Calculated properties

Formula  System  Functional  C-H distance in the transition state (breaking bond) [Å]  Magnitude of the transition state's imaginary frequency (rigid slab) [cm-1]  Net Bader charge on the adsorbate in the transition state [e]  Zero-point correction to the forward barrier [eV]
reaction Ir(EtCp)(chd)* → Ir(cyclo[CH2CHCHCHCHCH])(EtCp)* + H* on Ir(111) precovered with 5.0 O per nm²  1.61 nm² cell, chd: 1,3-cyclohexadiene  rev-vdW-DF2  1.56  419  0.63  -0.13